Simulation summary

Mg2CrN3 (space group C2/c) / r2SCAN meta-GGA / mean distance from the Cr site to its 5 nearest neighbours 1.915 Å
Cr2Ti3O8 (space group C2/m) / r2SCAN meta-GGA / mean distance from the Cr site to its 5 nearest neighbours 2.004 Å